* a Si vacancy near the interface of Al2O3 on Si(001), 4.6 Å into the Si from interface 1, the upper (001) face of Si against Al2O3, at a site bonded to 4 Si: HISS (remark: one site in one model; one charge is only metastable; a nearby site is lower; a lower state of another sort isn't counted; not converged with the cell's size; the same calculation in HSE06 missed its lab check) transition level above valence band of Si (+2/+1) -0.13 eV
* a Si vacancy near the interface of HfO2 on Si(001), 3.0 Å into the Si from interface 2, the lower (001) face of Si against HfO2, at a site bonded to 4 Si: HSE06 hybrid DFT (remark: one site in one model; a nearby site is lower; a lower state of another sort isn't counted; not converged with the cell's size; this method missed its lab check) transition level above valence band of Si (+2/+1) 0.00 eV, transition level below conduction band of Si (+2/+1) 1.13 eV, transition level above valence band of amorphous HfO2 (+2/+1) 2.83 eV, transition level below conduction band of amorphous HfO2 (+2/+1) 2.72 eV
* near-interfacial V_Si center in a Si<sub>3</sub>N<sub>4</sub>-on-Si(001) stack, 9.3 Å into the Si from interface 1, at a site bonded to 4 Si: TASK (remark: one site in one model; one charge is only metastable; a nearby site is lower; a lower state of another sort isn't counted; the same calculation in HSE06 missed its lab check) transition level above valence band of Si (+1/0) -0.05 eV
* Si3≡Si• center with its central Si replaced by B near the interface between Si<sub>2</sub>N<sub>2</sub>O and Si(001), 1.0 angstroms inside the silicon from interface 2: HSE06 hybrid DFT (remark: one site in one model; this method missed its lab check) transition level above valence band of Si (0/-1) 0.88 eV
* O dangling bond (backed by one Si) with added F near the interface of SiO2 on Si(001) (model 2), z = 3.8 Å into amorphous SiO<sub>2</sub>, with z = 0 at interface 2: HISS (remark: one site in one model; one charge is only metastable; a lower structure may be missing; the passivant doesn't stay bonded at the defect; the defect moves or rebonds away from this site; a nearby site is lower; a lower state of another sort isn't counted; its depth differs with its charge; the same calculation in HSE06 missed its lab check) transition level above valence band of Si (0/-1) -1.16 eV
* an O vacancy near the interface of HfO2/SiO2 on Si(001) (model 2), 1.0 Å into the amorphous SiO2 from interface 1, the upper (001) face of Si against SiO2: HISS (remark: one site in one model; a metastable level in HSE06; the same calculation in HSE06 missed its lab check) transition level above valence band of Si (+2/+1) 0.27 eV
* interstitial Si near the interface of Si4O5N2 on Si(001), on the amorphous Si<sub>4</sub>O<sub>5</sub>N<sub>2</sub> side of interface 1 at 0.3 Å, 1 N + 3 Si neighbours in the +2 state and 1 O + 2 Si in the -2 state: TASK (remark: one site in one model; one charge is only metastable; includes a wider rearrangement of the stack; the defect moves or rebonds away from this site; a charge may be bound only by the small cell; the same calculation in HSE06 missed its lab check) transition level above valence band of Si (-1/-2) 1.78 eV
* V_Ge near the pseudomorphic Ge/Si(001) interface, 8.0 Å into the Ge from interface 1, at a site bonded to 4 Ge: HSE06 hybrid DFT (remark: one site in one model; this method missed its lab check) transition level above valence band of Si (-1/-2) 1.24 eV, transition level below conduction band of Si (-1/-2) -0.11 eV
* Te on Si's site near the interface of pseudomorphic Si0.75Ge0.25 on Si(001), 2.1 Å into the Si0.75Ge0.25 from interface 1, at a site bonded to 4 Si: HSE06 hybrid DFT (remark: one site in one model; includes a wider rearrangement of the stack; this method missed its lab check) transition level above valence band of Si (+1/0) 1.00 eV, transition level below conduction band of Si (+1/0) 0.13 eV
* an O vacancy near the interface of Hf0.5Zr0.5O2/SiO2 on Si(001), 0.1 Å into the amorphous Hf0.5Zr0.5O2 from interface 2, the first interface of SiO2 with Hf0.5Zr0.5O2, at a site bonded to 1 Si + 2 Zr: r2SCAN meta-GGA (remark: one site in one model; the defect moves or rebonds away from this site; includes a wider rearrangement of the stack; a lower state of another sort isn't counted; not converged with the cell's size; a lower structure may be missing; the same calculation in HSE06 missed its lab check) transition level above valence band of Si (+2/0) 0.42 eV